DFT results

At the DFT (r2SCAN) level, substitutional B on the Si site neighboring substitutional O on the N site in β-silicon nitride (3-fold Si-coordinated N site, mean distance 1.74 Å, total magnetic moment 1 μB for q = -1 and 0 μB for q = -2, metastable configuration for q = -2) (remark: one charge is never the lowest (negative U); the pair isn't bound at some charges) shows a generalized coordinate change ΔQ, charge states -1/-2 of 2.22 amu^½ Å and a largest atomic displacement between the -1 and -2 charge states of 0.21 Å. At the DFT (r2SCAN) level, Al on Si's site next to a vacancy of Si in 4H-SiC (space group P63mc) (on the hexagonal site of Si and the quasi-cubic site of Si, net spin 2 μB at charge -1 and 3 μB at charge -2) (remark: the same atoms are lower as another defect; the spin is unsure; may be a broken-symmetry spin state; the pair isn't bound at some charges) shows a generalized coordinate change ΔQ, charge states -1/-2 of 0.59 amu^½ Å and a largest atomic displacement between the -1 and -2 charge states of 0.05 Å.